First-principles data

Task: estimate the DD-r²SCAN result for the C-Sn pair (C$_{i}$–Sn$_{Si}$) in diamond cubic Si [#227] (spin-polarized, total moment 1 μB at charge state +1 and 0 μB at charge state 0).
Answer: ΔQ in the one-dimensional configuration coordinate diagram (+1/0) 0.99 amu^½ Å and largest atomic displacement between the +1 and 0 charge states 0.11 Å